Computed values

Mn at the Σ17 (410)[001] symmetric tilt grain boundary in fcc Cu (segregant areal density 1.26 nm^-2) was studied in RPBE (remark: the same calculation in r2SCAN missed its lab check), where its segregation energy from its most stable site in bulk Cu (negative if bound) (most stable site) equals -0.38 eV.